Calculations on WO3 adsorbed on W(110) with optB88-vdW//rev-vdW-DF2 (remark: the same calculation in rev-vdW-DF2 missed its lab check) yield a ΔE$_{ads}$ (negative for stable adsorption) of -6.02 eV and a ΔE$_{f}$ (vs. W(s), H$_{2}$O(g), H$_{2}$(g)) of -3.27 eV. With HSE06-D3//r2SCAN+rVV10, we obtain for HBr adsorbed on fluorinated rutile SnO2(110), with 4.7 terminal F and 4.7 bridging F per nm² (coverage 0.78 per nm², intact) (remark: not checked against measurements; depends on the slab's thickness) a binding energy to the surface (negative if bound) of -0.35 eV.